Calculated properties

We ran optB88-vdW on tetragonal Cu2TaScCa (No. 119) (remark: doubtful: it relaxed to a cell whose proportions differ from the given one's by over 8%) and found that its formation energy is 0.2 eV/atom.
When tetragonal PtNb7 (No. 139) is calculated with r²SCAN, the formation energy is -0.2 eV/atom.
When HfSe2BrCl (P1) is calculated with vdW-DF-cx (remark: doubtful: it includes the strain energy of another functional's geometry), the formation energy is -1.3 eV/atom.
When Ba2BiTaO6 (R-3) is calculated with SevenNet-0 (machine-learned potential), the formation energy is -2.6 eV/atom.
When tetragonal SnCa4Te5 (No. 139) is calculated with HSE06, the formation energy is -1.5 eV/atom.
We ran PBEsol on W3Rh (Fm-3m) and found that its formation energy is 0.2 eV/atom.
When Hf2CoP (Amm2) is calculated with vdW-DF-cx, the formation energy is -1.0 eV/atom.
When orthorhombic Sn2F3I (No. 63) is calculated with PBEsol, the formation energy is -1.9 eV/atom.
We ran RPA@r2SCAN on tetragonal aluminum monoxycarbide (No. 115) and found that its formation energy is -1.5 eV/atom.
We ran PBEsol on K5AuAs2 (R-3m) and found that its formation energy is -0.4 eV/atom.
We ran HSE06 on Cs2KRbPt2C4 (Cm) and found that its formation energy is -0.1 eV/atom.
We ran HSE06 on tetragonal Hg2PbMgS4 (No. 121) and found that its formation energy is -0.6 eV/atom.